Calculated properties

PBEsol0 gives Pb4S3Se (space group Cmmm) (remark: doubtful: it includes the strain energy of another functional's geometry) an energy relative to the I4/mmm ordering of -2.570 meV atom⁻¹.

PBE0 gives Sn3SSe2 (space group Cmcm) (remark: doubtful: it includes the strain energy of another functional's geometry) an energy relative to the I4/mmm ordering of -1.052 meV atom⁻¹.